Simulation summary

Task: estimate the r²SCAN+rVV10 result for Pb3SnTe4 (P4/mmm).
Answer: effective mass of holes in the a–b plane 0.10 m_e and c-axis hole mass m$_h$,c 0.092 m_e

Task: estimate the r²SCAN+rVV10 result for ZnGe2F6 (C2/c).
Answer: effective hole mass along a direction tilted 15° from the c axis 1.0 m_e, m$_h$* along b 2.1 m_e and m$_h$* (15° from a*) 5.1 m_e

Task: estimate the r2SCAN result for trigonal RaCa$_2$MgSi$_2$O$_8$ (No. 147).
Answer: effective mass of holes in the a–b plane 5.9 m_e and c-axis hole mass m$_h$,c 2.2 m_e

Q: What does r²SCAN+rVV10 give for triclinic C$_{12}$H$_{12}$CdCl$_2$N$_2$O$_2$ (No. 2)?
A: The hole mass along an axis tilted 7° from [1$\bar{1}$$\bar{1}$] is 2.7 m_e, the effective hole mass along a direction 15° from the a axis is 5.3 m_e and the hole mass along an axis tilted 8° from [11$\bar{1}$] is 16 m_e.

Q: What does r2SCAN give for Ca2InGaO5 (Cmc21)?
A: The c-axis hole mass m$_h$,c is 0.94 m_e and the hole eff. mass (a direction) is 3.1 m_e.

Task: estimate the r2SCAN result for scheelite-type ScVO4 (I41/a).
Answer: effective mass of holes in the a–b plane 1.9 m_e and c-axis hole mass m$_h$,c 40 m_e

Task: estimate the r²SCAN+rVV10 result for monoclinic C$_{13}$H$_{24}$N$_2$O (No. 13).
Answer: c-axis hole mass m$_h$,c 3.3 m_e, effective hole mass m$_h$ along the reciprocal axis a* 12 m_e and m$_h$* along b 47 m_e

Task: estimate the r2SCAN result for triclinic RbHg$_2$O$_2$ (No. 2).
Answer: effective hole mass along a direction 7° from the a axis 0.95 m_e, effective mass of holes at 19° to the ac-plane normal 13 m_e and effective mass of holes along c* 26 m_e